Simulation summary

WMoS3Se (Cm), sheet, 2 layers / DFT (PBE) (remark: doubtful) / electron affinity 4.54 eV
LaCuO3 (R-3c), (11-20) surface, 8.2 Å film / DFT (PBEsol) / surface energy 0.99 J/m²